First-principles data

## rhombohedral Li4TaNb3O12 (R3, #146)
DFT-r2SCAN results
shear modulus of elasticity: 72 GPa
E-modulus: 181 GPa

## Pd12Cu3Sb4 (P63/m)
DFT-r2SCAN results
shear modulus of elasticity: 13 GPa
E-modulus: 39 GPa